First-principles data

Calculations on the recoil ejection of Cl from the surface of aminated monoclinic HfO2(001), with 3.8 bridging NH2 and 3.8 bridging OH per nm², then modified (added HCl: 0.9 per nm²) (PKA: Cl with 1 Cl–Hf bond to the surface, depth from topmost atom: 0.25 Å, direction: outward normal, cell: 1.06 nm², temperature: 0 K) with PBEsol on r2SCAN geometries (remark: not checked against measurements) yield a frozen-geometry removal energy E_rem of neutral Cl of 5.64 eV.
Calculations on the reaction O-WF5* + tBuOH → O-WF4(OtBu)* + HF (co-reactant's ligand exchange; following O-H* + WF6 → O-WF5* + HF; the grafted W is bonded to one O of the surface) on α-cristobalite SiO2(101) with 4.9 single silanols per nm² (1.63 nm² cell) with r2SCAN+rVV10 yield a zero-point correction to the barrier height measured from the adsorbed reactants of -0.10 eV, a zero-point energy correction to the transition-state energy relative to the separated reactants of -0.08 eV, a ΔZPE_ads (pre-reaction state) of 0.02 eV and a ZPE(separated products) − ZPE(separated reactants) of -0.11 eV.